Simulation summary

SOGGA gives a neutral hydrogen interstitial defect in Sn2Si3 in Cm, No. 8 (30-atom cell, Si-rich) (remark: doubtful: it includes the strain energy of another functional's geometry) an E_f of 0.82 eV.
WC gives a neutral silicon vacancy defect (site 6 of 8) in Si8Ge3Sn5 in P1, No. 1 (32-atom cell, from the pure elements) (remark: doubtful: it includes the strain energy of another functional's geometry) an E_f of 1.19 eV.